Q: What does rev-vdW-DF2 give for NiAl2 [P-3m1] (remark: without LO-TO splitting)?
A: The highest zone-center phonon is 348 cm⁻¹.

Task: estimate the GLLB-SC result for ordered W0.75Mo0.25S0.5Se1.5 [Pm, no. 6] (+3% uniaxial strain parallel to [010]).
Answer: calculated band gap 1.3 eV

Task: estimate the PBE0@PBE result for Al2Ga3InP6 [P-4m2, no. 115] ((110) in-plane biaxial strain of -1%).
Answer: calculated smallest direct gap 2.683 eV

Q: What does TPSS give for LiNbO3-type SnZnO3?
A: The volume is 11 Å³ per atom.